When rhombohedral graphite (C) (#166) (uniaxial ε_[11-20] = +2%, ε⊥ = 0) is calculated with r2SCAN+rVV10, the elastic strain energy is 11.63 meV atom⁻¹ and the σ_uniaxial (tensile > 0) is 20.96 GPa.

When ZrHfPbCaO6 (#8) is calculated with HSE06+BSE, the refractive index n at 589 nm with electron-hole interaction is 2.428.